Computed values

clean GaAs(001)-c(4×4)β, neutral C atom on As's site, 1.28 nm² cell; rev-vdW-DF2//r2SCAN+rVV10 (remark: r2SCAN+rVV10 missed its lab check; may include the trapping of the dopant's carrier); segregation energy from the eighth atomic layer to the top atomic layer (negative if favourable): 0.44 eV; segregation energy from the eighth atomic layer to the second atomic layer (a fourfold site next to two anions) (negative if favourable): 0.12 eV; segregation energy from the eighth atomic layer to the second atomic layer (a threefold site next to one anion) (negative if favourable): 0.29 eV; segregation energy from the eighth atomic layer to the fourth atomic layer (negative if favourable): -0.34 eV; segregation energy from the eighth atomic layer to the sixth atomic layer (negative if favourable): 0.06 eV
hydrogen-passivated silicon (111) surface, neutral As atom on Si's site, surface supercell of 1.15 nm²; RPBE//r2SCAN+rVV10 (remark: r2SCAN+rVV10 missed its lab check); segregation energy from the eighth atomic layer to the top atomic layer (negative if favourable): 0.36 eV; segregation energy from the eighth atomic layer to the second atomic layer (negative if favourable): 0.07 eV; segregation energy from the eighth atomic layer to the third atomic layer (negative if favourable): 0.06 eV; segregation energy from the eighth atomic layer to the fourth atomic layer (negative if favourable): 0.02 eV; segregation energy from the eighth atomic layer to the top atomic layer, with that site's H gone to the gas as ½ H2 (negative if favourable): -0.90 eV
H-covered Si(111), neutral P atom on Si's site, 1.15 nm² cell; HSE06-D3(BJ)//r2SCAN+rVV10 (remark: r2SCAN+rVV10 missed its lab check); segregation energy from the eighth atomic layer to the top atomic layer (negative if favourable): 0.16 eV; segregation energy from the eighth atomic layer to the second atomic layer (negative if favourable): -0.03 eV; segregation energy from the eighth atomic layer to the third atomic layer (negative if favourable): 0.01 eV; segregation energy from the eighth atomic layer to the fourth atomic layer (negative if favourable): 0.01 eV; segregation energy from the eighth atomic layer to the top atomic layer, with that site's H gone to the gas as ½ H2 (negative if favourable): -0.53 eV